Simulation summary

Formula & Symmetry & Case & Functional & Calculated E$_g$ [eV] \\
\hline
HfZr2S3Se3 & R3 & -1.5% uniaxial strain along [11-20], other dimensions held & HSE06+D3(BJ) & 1.16 \\
CuPdAu7 & P-31m & - & TM & 0.00 \\
SnNbPt2Se8 & P2/m & - & HSE06 & 0.00 \\
BaSc$_2$Te$_4$O$_{12}$ & P-1 & -3.6% uniaxial strain along [100] & LAK & 4.04 \\